aqueous [TiO(H₃SiO₄)(OH)₂]⁻ ion, tetrahedral, singlet, ligand bound by 1 O, protonated at O ×3; ligand, in any protonation state: silicate; ωB97M-V/SMD//B3LYP-D4 with no outer waters; net atomic charge of titanium from intrinsic atomic orbitals 1.42 e; q_IAO(H₃SiO₄ ligand) -0.62 e; mean IAO charge of the hydroxo ligands -0.49 e; q_IAO(O_oxo) -0.83 e; highest IAO charge on any H atom 0.420 e
zircon-type ZrSiO₄, Gd_Si; DD-RSH-CAM (remark: the carriers may be the host's own; a charge may not be stable; this method missed its lab check; 4f levels left out); ε(+3/+2) − E_v 1.13 eV; E_c − ε(+3/+2) 6.85 eV
SiCl₄ precursor or reactant on an unpassivated β-Ga₂O₃(010) surface, coverage 0.73 per nm², reacted: split into SiCl2 (on O) and 2 × Cl (on Ga), 2 Si-Cl bonds opened; r²SCAN+rVV10 (remark: not checked against measurements; the surface is metastable, as it has a lower form; other products may be lower); reactive chemisorption energy, gas-phase reference (negative = exothermic) -5.22 eV
the reactant complex of the gas-phase protolysis CuCl + HCOOH → Cu(HCOO) + HCl, singlet; PBE0-D3(BJ)//ωB97X-D3(BJ) (remark: not checked against measurements); H_rel (298 K, separated reactants as zero) -120.5 kJ/mol
titanium monosilicide (TiSi) (space group Pnma, no. 62), H bound to the Si vacancy, H next to 3 Ti; DFT (r2SCAN); H Bader charge -0.65 e; hydrogen atomic volume V from Bader partitioning 6.9 Å3
Co_3/Si(100)-(2×1) with each dimer capped by one NH₂ and one H, all NH₂ groups lying along one side of the row, lowest form found, including any reaction with the surface; r²SCAN+rVV10 (remark: this method missed its lab check; may include a change of the surface itself; an atom lies within the surface; it reacts with the surface, and a lower structure may well be missing; the reference is hcp Co, though this method puts fcc lower); formation energy per atom relative to the bulk metal 1.10 eV
W_3 on ML 1T-PtSe₂, lowest form found, unreacted with the surface; r²SCAN+rVV10 (remark: this method missed its lab check; rests on an intact structure that is metastable against reacting with the surface; the flat form isn't level); formation energy per atom relative to the bulk metal 4.08 eV; binding energy per atom relative to free atoms (positive = bound) 4.28 eV
CpH adsorbed on Al-terminated γ-TiAl(110); r²SCAN+rVV10//rev-vdW-DF2 (remark: the same calculation in rev-vdW-DF2 missed its lab check; the slab's lower magnetic state isn't used); binding energy to the surface (negative if bound) -0.67 eV; formation energy relative to CH₄(g) and H₂(g) 6.09 eV
Ba₂Mg₁₇ (space group R3̄m, no. 166), r2SCAN structure; LAK + Boltzmann transport with a constant relaxation time (remark: the same calculation in r2SCAN missed its lab check on Hall coefficients for a constant mean free path); normal Hall coefficient at 295 K (low field along a, negative for n-type conduction) 1.64 ×10⁻¹⁰ m³/C; ordinary part of the weak-field Hall coefficient at 295 K for H//c (R_H < 0 if electron-like) 4.92 ×10⁻¹⁰ m³/C; ordinary R_H at 295 K (low-field limit, directional average, negative if electron-like) 2.73 ×10⁻¹⁰ m³/C
underdense amorphous InGaZnO₄ of density 5.53 g/cm³, O atom (bonded to 3 In and 1 Zn; 3.66 Å from the defect) at an O vacancy (charge 0; the missing O was bonded to 2 Ga and 3 Zn; nearest metals Zn at 1.7 Å, Ga at 1.7 Å, Ga at 2.3 Å, Zn at 2.4 Å and Zn at 2.5 Å); DFT (r2SCAN) (remark: not checked against measurements; a learned potential made the glass; with the core hole its sign may differ); O 1s binding energy shift without final-state effects, relative to the O average in the defect-free film 0.26 eV; O 1s binding energy shift without final-state effects, relative to the same atom in the absence of the defect -0.01 eV
fluorinated monoclinic ZrO2(001), with 7.5 bridging F per nm², after adsorbing 3.7 HF per nm², 1.07 nm² cell; HSE06//r²SCAN+rVV10; surface-modification-induced change in vacuum level relative to the electrostatic potential at the slab center 0.12 eV
otherwise hydrogen-covered Si₀.₇₅Ge₀.₂₅(001)-(2×1) surface, epitaxially strained to the Si lattice parameter (−1.0%), reaction Si2H6(g) → SiH3* + SiH3* (dissociative adsorption; SiH3 goes to the Si atom and SiH3 to the Ge atom) at the two atoms of one dimer (bare Si and bare Ge), 2.36 nm² cell; transition-state theory on ωB97M-V//r²SCAN+rVV10 (remark: r2SCAN+rVV10 missed its lab check on barriers; one random arrangement of the alloy); common logarithm of the rate constant in s⁻¹ for the adsorbed reactant to cross the barrier at 800 °C 8.8; common logarithm of the rate constant in s⁻¹ for the adsorbed reactant to cross the barrier at 1000 °C 9.4
gaseous InFCl2⁻, doublet, anion of: dichlorofluoroindium; ωB97X-D3(BJ); ω_1 (harmonic, 6 modes in ascending order) 81 cm-1; ω_2 (harmonic, 6 modes in ascending order) 115 cm-1; ω_3 (harmonic, 6 modes in ascending order) 127 cm-1; ω_4 (harmonic, 6 modes in ascending order) 291 cm-1; ω_5 (harmonic, 6 modes in ascending order) 293 cm-1; ω_6 (harmonic, 6 modes in ascending order) 495 cm-1
elementary step *PtF₆ + *H → *PtF₅ + *HF on the Si-terminated (011) surface of PtSi (b < a < c setting); harmonic transition-state theory on RPBE//rev-vdW-DF2 (remark: the path may rise further; only an estimate, as no saddle converged; further bonds break past the saddle); lg(k_f/s⁻¹) at 200 °C, site-normalised, unit coverages 1.7; lg(k_f/s⁻¹) at 300 °C, site-normalised, unit coverages 3.7; lg(k_f/s⁻¹) at 400 °C, site-normalised, unit coverages 5.1; log10(k_rev/s⁻¹) at 300 °C, per site at unit coverages 0.4
SiH(CH₃)₃ + SiH₄ → CH₃Si(CH₃)₂SiH₃ + H₂ (silylation, gas phase); transition-state theory with Eckart tunneling on ωB97M-V//ωB97X-D3(BJ) (remark: not checked against measurements); log10(k_∞/cm³ molecule⁻¹ s⁻¹) at 100 °C -55.6; log10(k_∞/cm³ molecule⁻¹ s⁻¹) at 200 °C -46.5; log10(k_∞/cm³ molecule⁻¹ s⁻¹) at 300 °C -40.5; log10(k_∞/cm³ molecule⁻¹ s⁻¹) at 400 °C -36.3
ordered Hf₀.₅Zr₀.₅O₂ (space group Pc, no. 7), nearest-neighbor Si_Hf–N_O pair, polar orthorhombic phase, Hf and Zr in alternate (001) planes, charge -1, on the O site with 2 Hf at 2.12 to 2.24 Å and 2 Zr at 2.15 to 2.26 Å, atom: Hf with 6 O at 2.03 to 2.29 Å and 1 N at 2.23 Å, 2.2 Å from the defect; PBEsol ΔSCF on r²SCAN geometries (remark: such values missed their lab check, which had only other elements; the frozen core may make Hf's shifts 10 to 20% too large); change in hafnium 4f binding energy from its perfect-crystal value -0.44 eV
a-In–Ga–Zn–O with cation ratio In:Ga:Zn = 2:1:1, O atom (neighbours Ga at 1.98 Å (which has 4 O), In at 2.12 Å (5 O), Zn at 2.15 Å (5 O), In at 2.19 Å (6 O); 3.67 Å from the defect) at interstitial H (charge -1; as H on metal; nearest metals Ga at 1.8 Å, In at 2.0 Å, Zn at 2.5 Å, In at 3.1 Å and Ga at 3.2 Å); r²SCAN ΔSCF (remark: not checked against measurements; a learned potential made the glass; usually not the lowest form at this charge; without the cell's charged background, about 0.2 eV higher per unit of positive charge); O 1s core-level binding energy shift relative to the O average in the defect-free film 0.00 eV
Rh(acac)(CO)2 adsorbed on Rh(111) precovered with 7.6 O per nm², 1.57 nm² cell, acac: acetylacetonate; rev-vdW-DF2 (remark: this method missed its lab check on clean surfaces; the layer rearranges into a higher form than its reference, and a lower one may exist; the search may have missed a lower arrangement of the layer); binding energy to the surface (negative if bound) -1.50 eV; adsorption energy relative to that on the clean surface (positive = destabilized) 1.78 eV
corundum (aluminium oxide), P_Al, charge -2; DFT (r2SCAN) (remark: such values missed their lab check, which had only other elements); initial-state Al 2p core-level shift ΔE_B with respect to the perfect crystal for the atom at 2.5 Å from the defect centre -0.47 eV; initial-state ΔE_B(Al 2p) w.r.t. perfect crystal (avg. of 2 atoms at r = 3.0 Å from defect center, lower-valued of 2 site types at this r) -0.77 eV; average initial-state Al 2p core-level shift (CLS, binding-energy scale) from pristine bulk for 3 atoms in the shell 3.0 Å from the defect center, higher in value of the shell's 2 environments -0.58 eV; initial-state Al 2p core-level shift ΔE_B with respect to the perfect crystal for the atom at 3.3 Å from the defect centre -1.34 eV
H atom transfer from adsorbed COOH to the Al-terminated RuAl(100) surface, leaving CO₂*; RPBE//rev-vdW-DF2 (remark: not checked against measurements); reaction energy with each species adsorbed separately -0.47 eV
amorphous SiO2 with 4.1 Si-CH3 per nm², etch step (*O)3Si(CH3) + HF(g) → (*O)2SiF(CH3) + *OH (HF breaking the Si-O back bond), at the Si that starts bonded to O at 1.61, O at 1.64, O at 1.66 and C at 1.84 Å, whose 1.66 Å bond breaks, 1.45 nm² cell; r²SCAN+rVV10 (remark: one patch of a glass that a learned potential made; one site of one small amorphous model); HOMO level of the slab before the etch step (E_vac = 0) -7.25 eV; lowest unoccupied orbital energy of the initial slab on the absolute vacuum scale -1.11 eV; change Δp in the outward component of the cell's electric dipole moment from the starting surface to the activated complex -0.22 e Å
aluminium nitride (AlN), P_Al, charge +1, spin 1/2, about Cs symmetry, nucleus: N with 1 P at 1.75 Å and 3 Al at 1.93 to 1.96 Å, 1.75 Å from the atom with the most spin; hybrid DFT (HSE06) (remark: this charge is never the stable one); ¹⁴N Fermi contact hyperfine constant 49.5 MHz; dipolar hyperfine coupling T of ¹⁴N (A∥ = A_iso + 2T) 3.20 MHz; quadrupolar coupling constant C_Q for nitrogen-14 2.32 MHz; η_EFG 0.33; spin density integrated over the atom's Voronoi cell 0.088 electrons; atomic s spin population ρ_s (PAW sphere) 0.015 electrons
free-standing HfO₂ slab (parent phase: monoclinic P21/c, orientation: (011), cation layers: 8), at +1.5% biaxial strain, bare; one-shot HSE06 on r²SCAN+rVV10 orbitals and geometries (remark: not checked against measurements; the k-mesh can miss a band edge); electron affinity measured from the bulk E_C to the mean of the two surface vacuum levels 1.28 eV
L12 TiZn₃ (space group Pm3̄m, no. 221); RPBE//rev-vdW-DF2 (remark: not checked against measurements); E_f -0.18 eV per atom
amorphous In-Ga-Zn oxide (In:Ga:Zn = 1:4:1), O atom (neighbours Ga at 1.88 Å (which has 4 O), Ga at 1.88 Å (4 O), In at 2.16 Å (5 O); 2.19 Å from the defect) at an O vacancy (charge +1; the missing O was bonded to 1 In and 2 Ga; nearest metals Ga at 1.8 Å, Ga at 1.9 Å, In at 2.2 Å, Ga at 3.0 Å and Ga at 3.2 Å); LAK on r²SCAN geometries (remark: a learned potential made the glass; this form is never the stable one in HSE06); s contribution to the local spin moment in the PAW sphere 0.008 electrons; l = 1 projected spin population in the atom's PAW augmentation sphere 0.098 electrons
Mg-Mo co-doped wurtzite AlN with 12.5% Mg and 4.17% Mo on the cation sites, stress-free, one quasi-random Al40Mg6Mo2N48 cell; hybrid DFT (HSE06) (remark: the same calculation in r2SCAN+rVV10 missed its lab check); high-frequency dielectric constant perpendicular to the c axis 4.46; electronic contribution-only relative permittivity ε_∞,33, 3 ∥ c 4.78
the reaction SiCl2N(C(CH3)(NCH(CH3)2))(CH(CH3)2)* → SiClN(C(CH3)(NCH(CH3)2))(CH(CH3)2)* + Cl* on Co/Si-terminated CoSi2(110); rev-vdW-DF2 (remark: this method missed its lab check; the saddle has no imaginary mode on a rigid slab); activation energy from the adsorbed reactant 0.32 eV
surface reaction cyclo[CH(SiCl)CHCHCHCH]* → (C5H5)* + SiCl* over the Ni/Si-terminated (111) plane of NiSi; RPBE//rev-vdW-DF2 (remark: not checked against measurements); reaction energy with each species adsorbed separately -0.90 eV
W(110) (clean surface), reaction Mo(NMe2)4 → C8H23MoN4* + H* (by C-H scission; Mo(NMe2)4 = tetrakis(dimethylamido)molybdenum) at a full inhibitor layer of butanethiol (bound by BuSH → C4H9* + S* + ½ H2; 2.7 per nm²), less one molecule per cell,, 1.48 nm² cell; optB88-vdW//r²SCAN+rVV10 (remark: not checked against measurements; an unconfirmed saddle; its electronic state is in doubt); ΔE‡ (from the adsorbed state) 0.73 eV
polar orthorhombic (Pca21) HfO2 with C on 6.25% of the cation sites, stress-free, one quasi-random Hf30C2O64 cell; r²SCAN+rVV10; mass density 10.025 g cm⁻³; effective frequency of the polar phonons 319 cm-1
pristine Cu₂O (111) facet, Hf atom (in Cl3Hf; bonded to 3 Cl, and to 2 O of the surface) of the adsorbed product of the step HfCl4 → HfCl3* + Cl*, coverage 0.81 per nm²; r²SCAN ΔSCF on r²SCAN+rVV10 geometries (remark: its lab check passed, but had no case like this; another termination may be more stable; the surface is metastable, as it has a lower form; its calibration, in a metal, may not carry over; the product may have lower forms; less sure, as electrons probably drifted into a level that the hole pulls down; less sure for a transition metal in a compound); Hf 4f7/2 binding energy (referenced to the vacuum level of the adsorbate-free surface, calibrated to one measured line) 21.47 eV
reaction Ru(PhEt)(chd)* → Ru(PhEt)* + chd* on Ru(0001) precovered with 7.5 NH per nm², 1.59 nm² cell, PhEt: ethylbenzene, chd: 1,3-cyclohexadiene; RPBE//rev-vdW-DF2 (remark: DFT didn't follow the whole path; the reactant is unbound in this method, so this means little); activation energy from the adsorbed reactant 3.18 eV